Calculated properties

1. beta-Ga2O3, Ca–In defect pair (Ca_Ga–In_Ga), charge 0, spin 1/2, on the Ga site with 6 O at a mean 2.00 Å and the Ga site with 6 O at a mean 2.00 Å, about C1 symmetry, nucleus: Ga with 6 O at 1.93 to 2.06 Å, 2.06 Å from the atom with the most spin: PBEsol on HSE06 geometries (remark: the isotropic part lacks core polarization) gallium-69 contact hyperfine constant -37.2 MHz, ⁶⁹Ga anisotropic hyperfine parameter b (A∥ = a + 2b) -0.26 MHz
2. wurtzite GaN, B–Mg defect pair (B_Ga–Mg_Ga), charge 0, spin 1/2, about C1 symmetry, nucleus: Ga with 4 N at 1.93 to 1.96 Å, 3.5 Å from the atom with the most spin: r2SCAN on HSE06 geometries (remark: the isotropic part lacks core polarization; in a test radical the isotropic part was over 25% off the all-electron value) gallium-69 contact hyperfine constant -13.1 MHz, ⁶⁹Ga anisotropic hyperfine parameter b (A∥ = a + 2b) 0.54 MHz